{"compound": "trigonal Na2OsCdH6", "space_group": "P-3m1", "method": "r²SCAN", "r2SCAN gap without the coupling [eV]": 2.32}
{"compound": "monoclinic MgI2·2H2O", "space_group": "C2/m", "method": "r²SCAN+rVV10", "electron density of states mass [m_e]": 0.31, "effective density of conduction states at 300 K [per cm³]": 4.3e+18, "distance to the next conduction band [eV]": 0.77, "hole mass [m_e]": 1.3, "hole density of states mass [m_e]": 2.7, "effective density of valence states at 300 K [per cm³]": 1.1e+20}
{"compound": "rhombohedral MgNiCm2O6", "space_group": "R-3", "method": "r²SCAN+U", "electrons per atom (filled shells, Ni 3d)": 7.9, "band centre from the valence band top (filled shells, Ni 3d) [eV]": -4.17, "electrons per atom (filled shells, Cm 6d)": 1.2, "band centre from the valence band top (filled shells, Cm 6d) [eV]": -3.11, "electrons per atom (filled shells, Cm 5f)": 7.1, "band centre from the valence band top (filled shells, Cm 5f) [eV]": -0.92}
{"compound": "tetragonal La3CrN5", "space_group": "I4/mcm", "method": "r²SCAN shifted to the HSE06 gap", "refractive index at long wavelengths": 3.01, "electronic permittivity": 9.07, "refractive index at 589 nm": 3.46, "birefringence at long wavelengths": 0.093, "birefringence at 589 nm": 0.239, "onset of direct absorption at 1 per μm [eV]": 1.84}
{"compound": "Co3Pd4", "space_group": "C2/m", "method": "r²SCAN", "volume [Å³ per atom]": 13.5}
{"compound": "monoclinic Sc2WMn3", "space_group": "C2/m", "method": "r²SCAN", "formation energy [eV per atom]": 0.01}
{"compound": "monoclinic La3YMg", "space_group": "C2/m", "method": "r²SCAN", "magnetic moment [μB per atom]": 0.04}
{"compound": "triclinic C8H12NNaO10", "space_group": "P-1", "method": "r²SCAN+rVV10", "electron effective mass [electron masses]": 6.80}
{"compound": "trigonal Y2Sc4S9", "space_group": "P-3c1", "method": "r²SCAN", "hole mass (in the ab plane) [m_e]": 1.1, "hole mass (along c) [m_e]": 0.61}
{"compound": "monoclinic CsTlHgS2", "space_group": "P2/c", "method": "r²SCAN+rVV10", "energy above hull [meV/atom]": 55, "cohesive energy [eV/atom]": 2.68, "density [g/cm³]": 6.33, "formation energy with spin-orbit coupling [eV/atom]": -0.659}
{"compound": "HfMn4Ga", "space_group": "F-43m", "method": "r²SCAN", "absorption of a small sphere in water (400 to 700 nm) [μm²/μm³]": 13, "absorption of a small sphere in water (700 to 1350 nm) [μm²/μm³]": 3.2}
{"compound": "Ba5Sr2Ca2", "space_group": "P-3m1", "method": "r²SCAN", "field gradient Vzz (Sr) [×10²¹ V/m²]": 1.43, "field gradient's asymmetry (Sr)": 0.70, "quadrupole coupling size (Sr) [MHz]": 10.6, "highest NQR line (Sr) [MHz]": 1.69, "field gradient Vzz (Ca) [×10²¹ V/m²]": 0.93, "field gradient's asymmetry (Ca)": 0.48}